Simulation summary

Calculations on triclinic In₅SnSb₃Te (P1, triclinic) with hybrid DFT (HSE06) yield a HSE06 minimum same-k energy spacing from the lowest conduction band to the next near the conduction band minimum (up to 5 eV) of 2.54 eV.

With hybrid DFT (HSE06), we obtain for Bi3SbO7 (P-1) a HSE06 minimum same-k energy spacing from the lowest conduction band to the next near the conduction band minimum (up to 5 eV) of 0.20 eV, a HSE06 max(⟨m_e*⟩, ⟨m_h*⟩) of 3.09 m0 and a HSE06 mean carrier mass ratio ⟨m*⟩_heavier/⟨m*⟩_lighter of 3.13.